Calculated properties

compound & system & theory & remark & highest inward force on the departing fragment [eV/Å] & height gained by the departing fragment at the maximum pull-back force [Å] \\
\hline
aminated monoclinic HfO2(001), with 3.8 bridging NH2 and 3.8 bridging OH per nm², then modified (added HCl: 5.7 per nm²) & recoil ejection of NH4 from the surface, kick along the outward normal to the group NH4 as a whole, which has no covalent bonds to the surface and whose N lies 0.54 Å below the highest atom, 1.06 nm² cell at 0 K, one trajectory after a recoil of 1.122 eV, the departing fragment being the kicked atoms with any ligands that hung on them, less any that have broken away & r2SCAN molecular dynamics & may be off, as the trajectory didn't conserve energy well & 0.79 & 3.76 \\
reconstructed amorphous InGaZnO$_4$ with OH, then OH replaced by F at 3.4 per nm² & recoil ejection of InF from the surface, 8.959 eV kick of the InF group as a whole away from the surface along its normal, attached through 4 In-O and 1 In-F bonds, In 1.99 Å below the topmost atom, 1.16 nm² cell at 0 K, one trajectory, fragment = kicked atoms with any co-departing ligands, minus dropped ones & r2SCAN molecular dynamics & may be off, as the trajectory didn't conserve energy well; a learned potential made the glass & 3.52 & 0.62 \\
(110)-oriented aluminum with 1.1 × 10¹⁴ oxygen atoms/cm² added to its bare surface & recoil ejection of AlO from the surface, AlO with its shared ligands kicked outward normal to the surface, its Al bonded to 6 surface Al atoms and its O atoms making 2 bonds to surface Al, Al 0.43 Å under the uppermost atom, 0.90 nm², 0 K, one run at 6.105 eV recoil, fragment being the kicked atoms carrying any ligands that held on, minus any that split away & r2SCAN molecular dynamics & - & 2.78 & 4.40 \\
initially bare TiN(100) with 11.2 O_N substitutions per nm² & recoil ejection of TiO from the surface, kick along the outward normal to the group TiO as a whole with ligands that it shared with its neighbours, which has 4 Ti-O and 3 O-Ti bonds to the surface and whose Ti lies 0.88 Å below the highest atom, 0.71 nm² cell at 0 K, one trajectory after a recoil of 7.328 eV, the departing fragment being the kicked atoms with any ligands that hung on them, less any that have broken away & r2SCAN molecular dynamics & - & 3.76 & 0.83 \\
monolayer of MoS2, then modified (S replaced by O: 2.9 per nm²) & recoil ejection of MoO from the surface, kick along the outward normal to the group MoO as a whole with ligands that it shared with its neighbours, which has 4 Mo-S, 1 Mo-O and 2 O-Mo bonds to the surface and whose Mo lies 1.66 Å below the highest atom, 1.40 nm² cell at 0 K, one trajectory after a recoil of 19.29 eV, the departing fragment being the kicked atoms with any ligands that hung on them, less any that have broken away & r2SCAN molecular dynamics & - & 12.25 & 0.69 \\
(100) face of silicon, 2×1 reconstructed and covered with one hydrogen per dimer atom, after 6.8 hydrogen atoms per square nanometer are swapped for iodine & recoil ejection of SiI from the surface, kick along the outward normal to the group SiI as a whole, which has 3 Si-Si bonds to the surface and whose Si lies 2.45 Å below the highest atom, 1.18 nm² cell at 0 K, one trajectory after a recoil of 27.43 eV, the departing fragment being the kicked atoms with any ligands that hung on them, less any that have broken away & r2SCAN molecular dynamics & - & 4.29 & 1.13 \\
α-quartz SiO2(10-10) with 7.6 vicinal silanols per nm² & recoil ejection of Si(OH) from the surface, centre-of-mass kick of 26.13 eV on Si(OH) along the outward normal, anchored by 3 Si-O bonds, Si 1.35 Å under the highest atom, 1.31 nm² cell, 0 K, one trajectory, fragment defined as the kicked atoms plus attached ligands, excluding any that came off & r2SCAN molecular dynamics & - & 10.73 & 1.03 \\